First-principles data

amorphous Si2N2O, one Ar atom, at one cell's lowest site, centred 3.21 Å from the nearest atom of the undisturbed glass, closest contact Ar to O 3.23 Å, at rest; r2SCAN+rVV10 (remark: a learned potential made the glass); ω_harm of the guest (highest mode, fixed host): 100 cm^-1; harmonic wavenumber ν̃ of the 2nd highest guest mode in a rigid glass matrix: 60 cm^-1; harmonic vibrational frequency of the guest's 3rd highest mode with the glass atoms frozen: 50 cm^-1
amorphous SiN:H containing 20 at.% hydrogen (modeled as Si44N62H26), one Xe atom, at one cell's lowest site, centred 0.73 Å from the nearest atom of the undisturbed glass, closest contact Xe to H 2.42 Å, at rest; r2SCAN+rVV10 (remark: the glass is a bond-switching model; counted from a lower form of the glass); ω_harm of the guest (highest mode, fixed host): 120 cm^-1; harmonic wavenumber ν̃ of the 2nd highest guest mode in a rigid glass matrix: 80 cm^-1; harmonic vibrational frequency of the guest's 3rd highest mode with the glass atoms frozen: 60 cm^-1
amorphous SiO2 of low density, one NH3 molecule, at one cell's bottleneck, centred 2.79 Å from the nearest atom of the undisturbed glass, closest contact H to O 2.28 Å, at the transition state; r2SCAN+rVV10 (remark: the glass is a bond-switching model; what the saddle joins is unconfirmed; the top is approximate, as no saddle converged); 7th highest harmonic vibrational wavenumber of the guest in the rigid glass: 270 cm^-1; 8th highest harmonic vibrational wavenumber of the guest in the rigid glass: 230 cm^-1; 9th highest harmonic vibrational wavenumber of the guest in the rigid glass: 180 cm^-1; 10th highest harmonic vibrational wavenumber of the guest in the rigid glass: 160 cm^-1; 11th highest harmonic vibrational wavenumber of the guest in the rigid glass: 100 cm^-1
phosphosilicate glass (PSG) with P:Si = 1:8 (Si32P4O74 model), one CO molecule, at one cell's lowest site, centred 2.76 Å from the nearest atom of the undisturbed glass, closest contact C to O 2.68 Å, at rest; r2SCAN+rVV10 (remark: the glass is a bond-switching model); ω_harm of the guest (highest mode, fixed host): 2170 cm^-1; harmonic wavenumber ν̃ of the 2nd highest guest mode in a rigid glass matrix: 230 cm^-1; harmonic vibrational frequency of the guest's 3rd highest mode with the glass atoms frozen: 150 cm^-1; 4th highest harmonic vibrational wavenumber of the guest in the rigid glass: 120 cm^-1; 5th highest harmonic vibrational wavenumber of the guest in the rigid glass: 100 cm^-1; 6th highest harmonic vibrational wavenumber of the guest in the rigid glass: 60 cm^-1
SiBCN (amorphous, 8 at% H, model formula Si28B24N54C8H10), one CH4 molecule, at one cell's lowest site, centred 2.61 Å from the nearest atom of the undisturbed glass, closest contact H to H 2.04 Å, at rest; r2SCAN+rVV10 (remark: the glass is a bond-switching model; bonds of the glass change; for the intact gas, which may also react with the glass; counted from a lower form of the glass); 7th highest harmonic vibrational wavenumber of the guest in the rigid glass: 1340 cm^-1; 8th highest harmonic vibrational wavenumber of the guest in the rigid glass: 1310 cm^-1; 9th highest harmonic vibrational wavenumber of the guest in the rigid glass: 1300 cm^-1; 10th highest harmonic vibrational wavenumber of the guest in the rigid glass: 330 cm^-1; 11th highest harmonic vibrational wavenumber of the guest in the rigid glass: 330 cm^-1; 12th highest harmonic vibrational wavenumber of the guest in the rigid glass: 290 cm^-1
SiOCN (amorphous, 11 at% H, model formula Si40O40N18C10H14), one NO molecule, at one cell's lowest site, centred 2.84 Å from the nearest atom of the undisturbed glass, closest contact O to H 2.57 Å, at rest; r2SCAN+rVV10 (remark: the glass is a bond-switching model; the search can miss sites where the gas takes an electron or reacts); ω_harm of the guest (highest mode, fixed host): 1980 cm^-1; harmonic wavenumber ν̃ of the 2nd highest guest mode in a rigid glass matrix: 120 cm^-1; harmonic vibrational frequency of the guest's 3rd highest mode with the glass atoms frozen: 90 cm^-1; 4th highest harmonic vibrational wavenumber of the guest in the rigid glass: 80 cm^-1; 5th highest harmonic vibrational wavenumber of the guest in the rigid glass: 60 cm^-1; 6th highest harmonic vibrational wavenumber of the guest in the rigid glass: 40 cm^-1
a-Al2SiO5, one triplet O2 molecule, at one cell's bottleneck, in a ring of 4 Al, 2 Si and 6 O atoms, centred 1.77 Å from the nearest atom of the undisturbed glass, closest contact O to O 2.41 Å, at the transition state; r2SCAN+rVV10 (remark: a learned potential made the glass; the search can miss sites where the gas takes an electron or reacts); ω_harm of the guest (highest mode, fixed host): 1570 cm^-1; harmonic wavenumber ν̃ of the 2nd highest guest mode in a rigid glass matrix: 320 cm^-1; harmonic vibrational frequency of the guest's 3rd highest mode with the glass atoms frozen: 300 cm^-1; 4th highest harmonic vibrational wavenumber of the guest in the rigid glass: 250 cm^-1; 5th highest harmonic vibrational wavenumber of the guest in the rigid glass: 180 cm^-1
organosilicate glass (SiCOH) with one methyl group to each Si (modelled as Si22C22O33H66), one NH3 molecule, at one cell's bottleneck, centred 1.51 Å from the nearest atom of the undisturbed glass, closest contact H to H 2.10 Å, at the transition state; r2SCAN+rVV10 (remark: the glass is a bond-switching model; one of the path's saddles is unconfirmed, so the barrier may be too low); ω_harm of the guest (highest mode, fixed host): 3570 cm^-1; harmonic wavenumber ν̃ of the 2nd highest guest mode in a rigid glass matrix: 3560 cm^-1; harmonic vibrational frequency of the guest's 3rd highest mode with the glass atoms frozen: 3440 cm^-1; 4th highest harmonic vibrational wavenumber of the guest in the rigid glass: 1640 cm^-1; 5th highest harmonic vibrational wavenumber of the guest in the rigid glass: 1640 cm^-1; 6th highest harmonic vibrational wavenumber of the guest in the rigid glass: 1040 cm^-1
amorphous SiOC (9 at.% C, no H, modeled as Si42C10O64), one Ne atom, at one cell's lowest site, centred 3.03 Å from the nearest atom of the undisturbed glass, closest contact Ne to O 3.04 Å, at rest; r2SCAN+rVV10 (remark: the glass is a bond-switching model); ω_harm of the guest (highest mode, fixed host): 70 cm^-1; harmonic wavenumber ν̃ of the 2nd highest guest mode in a rigid glass matrix: 50 cm^-1; harmonic vibrational frequency of the guest's 3rd highest mode with the glass atoms frozen: 40 cm^-1
porous organosilicate glass (SiCOH) with a CH3:Si ratio of 2:3 (Si27C18O45H54 model), one H2O molecule, at one cell's lowest site, centred 2.43 Å from the nearest atom of the undisturbed glass, closest contact H to O 1.93 Å, at rest; r2SCAN+rVV10 (remark: the glass is a bond-switching model); ω_harm of the guest (highest mode, fixed host): 3760 cm^-1; harmonic wavenumber ν̃ of the 2nd highest guest mode in a rigid glass matrix: 3680 cm^-1; harmonic vibrational frequency of the guest's 3rd highest mode with the glass atoms frozen: 1640 cm^-1; 4th highest harmonic vibrational wavenumber of the guest in the rigid glass: 550 cm^-1; 5th highest harmonic vibrational wavenumber of the guest in the rigid glass: 460 cm^-1; 6th highest harmonic vibrational wavenumber of the guest in the rigid glass: 360 cm^-1
a-C:H (36 at.% H, C96H54), one CO2 molecule, at one cell's bottleneck, in a ring of 21 C atoms, centred 1.52 Å from the nearest atom of the undisturbed glass, closest contact O to H 1.83 Å, at the transition state; r2SCAN+rVV10 (remark: the glass is a bond-switching model; for the intact gas, which may also react with the glass); 7th highest harmonic vibrational wavenumber of the guest in the rigid glass: 190 cm^-1; 8th highest harmonic vibrational wavenumber of the guest in the rigid glass: 110 cm^-1
hydrogenated amorphous silicon carbide (SiC:H) with 42% H (modelled as Si40C44H60), one He atom, at one cell's bottleneck, in a ring of 9 Si and 9 C atoms, centred 1.66 Å from the nearest atom of the undisturbed glass, closest contact He to H 1.94 Å, at the transition state; r2SCAN+rVV10 (remark: the glass is a bond-switching model); ω_harm of the guest (highest mode, fixed host): 570 cm^-1; harmonic wavenumber ν̃ of the 2nd highest guest mode in a rigid glass matrix: 320 cm^-1
amorphous TiO2, one Ar atom, at one cell's lowest site, centred 2.3 Å from the nearest atom of the undisturbed glass, closest contact Ar to O 2.58 Å, at rest; r2SCAN+rVV10 (remark: a learned potential made the glass); ω_harm of the guest (highest mode, fixed host): 240 cm^-1; harmonic wavenumber ν̃ of the 2nd highest guest mode in a rigid glass matrix: 170 cm^-1; harmonic vibrational frequency of the guest's 3rd highest mode with the glass atoms frozen: 150 cm^-1
organosilicate glass (SiCOH) with CH2 as a quarter of its bridges (modelled as Si32C16O48H32), one HCl molecule, at one cell's lowest site, centred 2.78 Å from the nearest atom of the undisturbed glass, closest contact H to O 1.92 Å, at rest; r2SCAN+rVV10 (remark: the glass is a bond-switching model); ω_harm of the guest (highest mode, fixed host): 2640 cm^-1; harmonic wavenumber ν̃ of the 2nd highest guest mode in a rigid glass matrix: 550 cm^-1; harmonic vibrational frequency of the guest's 3rd highest mode with the glass atoms frozen: 370 cm^-1; 4th highest harmonic vibrational wavenumber of the guest in the rigid glass: 100 cm^-1; 5th highest harmonic vibrational wavenumber of the guest in the rigid glass: 70 cm^-1; 6th highest harmonic vibrational wavenumber of the guest in the rigid glass: 40 cm^-1
a-Si4O5N2, one NH3 molecule, at one cell's lowest site, centred 2.43 Å from the nearest atom of the undisturbed glass, closest contact N to Si 1.84 Å, at rest; r2SCAN+rVV10 (remark: a learned potential made the glass; bonds of the glass change); ω_harm of the guest (highest mode, fixed host): 3420 cm^-1; harmonic wavenumber ν̃ of the 2nd highest guest mode in a rigid glass matrix: 3370 cm^-1; harmonic vibrational frequency of the guest's 3rd highest mode with the glass atoms frozen: 3290 cm^-1; 4th highest harmonic vibrational wavenumber of the guest in the rigid glass: 1610 cm^-1; 5th highest harmonic vibrational wavenumber of the guest in the rigid glass: 1590 cm^-1; 6th highest harmonic vibrational wavenumber of the guest in the rigid glass: 1370 cm^-1
Si36N22C28H54 model of a-SiCN:H at 39 at% H, one Kr atom, at one cell's bottleneck, centred 1.69 Å from the nearest atom of the undisturbed glass, closest contact Kr to H 2.72 Å, at the transition state; r2SCAN+rVV10 (remark: the glass is a bond-switching model); ω_harm of the guest (highest mode, fixed host): 100 cm^-1; harmonic wavenumber ν̃ of the 2nd highest guest mode in a rigid glass matrix: 60 cm^-1
Si28B6P4O75 model of BPSG with three B and two P for every 14 Si, one CO molecule, at one cell's bottleneck, in a ring of 7 Si, 1 B, 2 P and 10 O atoms, centred 2.2 Å from the nearest atom of the undisturbed glass, closest contact C to O 2.55 Å, at the transition state; r2SCAN+rVV10 (remark: the glass is a bond-switching model); ω_harm of the guest (highest mode, fixed host): 2130 cm^-1; harmonic wavenumber ν̃ of the 2nd highest guest mode in a rigid glass matrix: 320 cm^-1; harmonic vibrational frequency of the guest's 3rd highest mode with the glass atoms frozen: 250 cm^-1; 4th highest harmonic vibrational wavenumber of the guest in the rigid glass: 230 cm^-1; 5th highest harmonic vibrational wavenumber of the guest in the rigid glass: 190 cm^-1
amorphous silicon nitride with excess silicon and 13 at.% incorporated H (SiN:H, simulated as Si52N56H16), one H2O molecule, at one cell's lowest site, centred 2.16 Å from the nearest atom of the undisturbed glass, closest contact H to N 1.86 Å, at rest; r2SCAN+rVV10 (remark: the glass is a bond-switching model; for the intact gas, which may also react with the glass); 7th highest harmonic vibrational wavenumber of the guest in the rigid glass: 230 cm^-1; 8th highest harmonic vibrational wavenumber of the guest in the rigid glass: 160 cm^-1; 9th highest harmonic vibrational wavenumber of the guest in the rigid glass: 140 cm^-1
a-Ta2O5, one H2O molecule, at one cell's lowest site, centred 2.19 Å from the nearest atom of the undisturbed glass, closest contact H to O 2.04 Å, at rest; r2SCAN+rVV10 (remark: a learned potential made the glass; for the intact gas, which may also react with the glass); 7th highest harmonic vibrational wavenumber of the guest in the rigid glass: 350 cm^-1; 8th highest harmonic vibrational wavenumber of the guest in the rigid glass: 260 cm^-1; 9th highest harmonic vibrational wavenumber of the guest in the rigid glass: 240 cm^-1
organosilicate glass (SiCOH) with one methyl group to three Si (modelled as Si30C10O55H30), one NH3 molecule, at one cell's bottleneck, centred 1.92 Å from the nearest atom of the undisturbed glass, closest contact N to H 2.20 Å, at the transition state; r2SCAN+rVV10 (remark: the glass is a bond-switching model); ω_harm of the guest (highest mode, fixed host): 3580 cm^-1; harmonic wavenumber ν̃ of the 2nd highest guest mode in a rigid glass matrix: 3570 cm^-1; harmonic vibrational frequency of the guest's 3rd highest mode with the glass atoms frozen: 3450 cm^-1; 4th highest harmonic vibrational wavenumber of the guest in the rigid glass: 1640 cm^-1; 5th highest harmonic vibrational wavenumber of the guest in the rigid glass: 1640 cm^-1; 6th highest harmonic vibrational wavenumber of the guest in the rigid glass: 1060 cm^-1
amorphous SiO2 (OH/Si = 1/6, modeled as Si36O75H6), one HF molecule, at one cell's bottleneck, in a ring of 9 Si and 9 O atoms, centred 2.14 Å from the nearest atom of the undisturbed glass, closest contact H to O 1.54 Å, at the transition state; r2SCAN+rVV10 (remark: the glass is a bond-switching model); ω_harm of the guest (highest mode, fixed host): 3180 cm^-1; harmonic wavenumber ν̃ of the 2nd highest guest mode in a rigid glass matrix: 930 cm^-1; harmonic vibrational frequency of the guest's 3rd highest mode with the glass atoms frozen: 740 cm^-1; 4th highest harmonic vibrational wavenumber of the guest in the rigid glass: 340 cm^-1; 5th highest harmonic vibrational wavenumber of the guest in the rigid glass: 300 cm^-1
a-GeS2, one H2 molecule, at one cell's bottleneck, centred 2.71 Å from the nearest atom of the undisturbed glass, closest contact H to S 2.71 Å, at the transition state; r2SCAN+rVV10 (remark: a learned potential made the glass); ω_harm of the guest (highest mode, fixed host): 4340 cm^-1; harmonic wavenumber ν̃ of the 2nd highest guest mode in a rigid glass matrix: 470 cm^-1; harmonic vibrational frequency of the guest's 3rd highest mode with the glass atoms frozen: 360 cm^-1; 4th highest harmonic vibrational wavenumber of the guest in the rigid glass: 340 cm^-1; 5th highest harmonic vibrational wavenumber of the guest in the rigid glass: 310 cm^-1
Si46N32C26H28 model of a-SiCN:H at 21 at% H, one N2 molecule, at one cell's bottleneck, centred 1.21 Å from the nearest atom of the undisturbed glass, closest contact N to H 1.93 Å, at the transition state; r2SCAN+rVV10 (remark: the glass is a bond-switching model; for the intact gas, which may also react with the glass; the gas only turns or shifts at the saddle; the gas is partly an ion, which semilocal DFT favours); ω_harm of the guest (highest mode, fixed host): 2270 cm^-1; harmonic wavenumber ν̃ of the 2nd highest guest mode in a rigid glass matrix: 430 cm^-1; harmonic vibrational frequency of the guest's 3rd highest mode with the glass atoms frozen: 400 cm^-1; 4th highest harmonic vibrational wavenumber of the guest in the rigid glass: 330 cm^-1; 5th highest harmonic vibrational wavenumber of the guest in the rigid glass: 290 cm^-1
a-Si3N4, one He atom, at one cell's lowest site, centred 2.45 Å from the nearest atom of the undisturbed glass, closest contact He to N 2.49 Å, at rest; r2SCAN+rVV10 (remark: a learned potential made the glass); ω_harm of the guest (highest mode, fixed host): 380 cm^-1; harmonic wavenumber ν̃ of the 2nd highest guest mode in a rigid glass matrix: 290 cm^-1; harmonic vibrational frequency of the guest's 3rd highest mode with the glass atoms frozen: 140 cm^-1
a-Al2O3, one N2 molecule, at one cell's lowest site, centred 2.32 Å from the nearest atom of the undisturbed glass, closest contact N to Al 2.14 Å, at rest; r2SCAN+rVV10 (remark: a learned potential made the glass; for the intact gas, which may also react with the glass); ω_harm of the guest (highest mode, fixed host): 2470 cm^-1; harmonic wavenumber ν̃ of the 2nd highest guest mode in a rigid glass matrix: 330 cm^-1; harmonic vibrational frequency of the guest's 3rd highest mode with the glass atoms frozen: 270 cm^-1; 4th highest harmonic vibrational wavenumber of the guest in the rigid glass: 240 cm^-1; 5th highest harmonic vibrational wavenumber of the guest in the rigid glass: 220 cm^-1; 6th highest harmonic vibrational wavenumber of the guest in the rigid glass: 160 cm^-1